DFT results

GGA-PBE predicts that RuIrNi [P3m1] (remark: doubtful) has a largest spin moment on one atom of 0.176 μB.
GGA-PBEsol predicts that LiMn4O8 [R-3m] (+1% uniaxial strain along [0001]) has a largest spin moment on one atom of 2.314 μB, an energy relative to the unstrained cell of 0.207 meV/atom and a uniaxial stress, positive in tension of 0.345 GPa.
r²SCAN gives Hf2Co3Pt3B2 [P4mm] (on the lattice of Hf2Rh3Pt3B2) a largest spin moment on one atom of 1.458 μB.
r²SCAN gives HoPtBi [F-43m] a largest spin moment on one atom of 3.623 μB.